First-principles data

[r2SCAN+rVV10] Sn5Ge5Si6 (space group P1), neutral Sn vacancy (site 3 of 5), 32-atom cell, from the pure elements (remark: doubtful: it includes the strain energy of another functional's geometry): defect formation enthalpy ΔHf = 1.79 eV
[r²SCAN] Ga₆NP₅ (space group P3m1, #156), neutral Ga vacancy (site 3 of 6), supercell size: 48 atoms, reference: pure elements (remark: doubtful): defect formation enthalpy ΔHf = 4.37 eV
[AM05] ordered Cd₀.₂₅Zn₀.₇₅Te (space group R3m, #160), neutral interstitial Cu atom, supercell size: 32 atoms, reference: pure elements (remark: doubtful: it includes the strain energy of another functional's geometry): defect formation enthalpy ΔHf = 1.84 eV
[PET-MAD-S 1.6 (machine-learned potential)] Pb7S6Se (space group R-3), neutral S-on-Pb antisite (next to 5 S and 1 Se), 28-atom cell, from the pure elements: defect formation enthalpy ΔHf = 2.62 eV
[MS-B86bl] Sc₅Si₂Sb (space group Fmmm, #69), neutral Sc vacancy (4-fold site), supercell size: 32 atoms, reference: pure elements (remark: doubtful: it includes the strain energy of another functional's geometry): defect formation enthalpy ΔHf = 1.59 eV
[LDA] GeO₂ (space group I-42d, #122), neutral interstitial He atom, Ge-rich environment, 24 atoms per supercell (remark: doubtful: it includes the strain energy of another functional's geometry): defect formation enthalpy ΔHf = 0.10 eV
[HSE] LaCuPdSb2 (space group P4/nmm), neutral B interstitial, 40-atom cell, from the pure elements (remark: doubtful: it includes the strain energy of another functional's geometry): defect formation enthalpy ΔHf = 2.37 eV
[r2SCAN+D4] ordered In₀.₁₂₅Ga₀.₂₅Al₀.₆₂₅N (space group P3m1, #156), neutral Ga antisite on the In site, supercell size: 64 atoms, reference: pure elements (remark: doubtful: it includes the strain energy of another functional's geometry): defect formation enthalpy ΔHf = -1.84 eV